First-principles data

We ran r2SCAN meta-GGA on Ca8Mg2Pd (space group C2/m) and found that its average net Bader charge per Ca atom is 1.10 e, its average net Bader charge per Mg atom is -2.73 e and its average net Bader charge per Pd atom is -3.35 e. When triclinic C<sub>4</sub>H<sub>14</sub>F<sub>4</sub>N<sub>2</sub>O<sub>2</sub>V (space group P-1) is calculated with r²SCAN+rVV10, the μ_0M_s is 0.058 T.